First-principles data

LiCaCrF6 (space group P-31c) by HSE -> optical dielectric constant 2.16, RI 1.47, refractive index anisotropy (Δn) 0.010, reflectivity below the band gap 0.036, electronic polarisability 7.29 Å³ per formula unit